Y$_7$AsS$_5$ in Cmcm / r2SCAN / occupied S 3p band center relative to the Fermi level: -5.40 eV
La$_6$GeSb$_2$Te$_3$ in C2/m / r2SCAN+rVV10 / occupied Te 5s band center relative to the Fermi level: -11.92 eV / Te 5p electron count per atom (filled states): 4.5 / occupied Te 5p band center relative to the Fermi level: -3.67 eV
Y$_4$SbAs$_2$P in P2/m / r2SCAN+rVV10 / occupied As 4s band center relative to the Fermi level: -10.46 eV / As 4p electron count per atom (filled states): 4.0 / occupied As 4p band center relative to the Fermi level: -2.36 eV / P 3p electron count per atom (filled states): 4.0 / occupied P 3p band center relative to the Fermi level: -2.30 eV
Ag$_2$SbCl$_8$ in C2/m / r2SCAN+rVV10 / occupied Cl 3p band center relative to the Fermi level: -2.83 eV